Computed values

crystal  theory  log₁₀(ρc in Ω·cm²)
tin dopant replacing silicon at site 1 of atomic plane 4 (coordinated by 4 Si) at the interface between silicon and amorphous Hf0.50Si0.50, sample 4  a tunnelling model on r2SCAN (VASP, relaxed, force limit: 0.01)  -9.33